Calculated properties

Formula; Space group; System; Functional; Remark; Result
AsGe2BiSe5; P3m1; -; PBEsol; doubtful: it includes the strain energy of another functional's geometry; formation energy -0.24 eV/atom
Ca3SO6; P2_1/m; -; LDA; -; computed band gap 3.52 eV
ordered CoGe0.4Si0.6; P4/mmm; -; PBE; doubtful; formation energy -0.26 eV/atom
Zr3N2O3; Cmc21; -; PBEsol; -; longest distance from Zr to its first shell of neighbours 2.472 Å
PdB; Pnma; -; r²SCAN; -; volume 10.7 Å³/atom
Ac2ZnGe; Fm-3m; -; PBEsol; -; lowest optical phonon at the zone centre (negative if imaginary) 93.52 cm⁻¹
CGeSi4; Imm2; uniaxial [100] strain of -3%; GFN1-xTB (tight binding); -; volume 17.8 Å³/atom
Li2PbO2; C2/c; -; PBE; -; "lowest optical phonon at the zone centre (negative if imaginary) -234.9 cm⁻¹; mean electronic relative permittivity 4.827; long-wavelength refractive index (mean over directions) 2.197"
HgSnSiO; R3m; -; PBE; -; formation energy -0.14 eV/atom
Fe2PtNi; P3m1; with the lattice vectors of Ru2PtNi; PW91; -; magnetic moment 1.66 μB/atom
TiPBr; P3m1; -; GW (G0W0@PBE); -; computed band gap 1.60 eV
Ge2BiSbSe5; R3m; -; PBE0; doubtful: the step to a band edge, which was taken from another method's bands, may not hold here; computed smallest direct gap 0.523 eV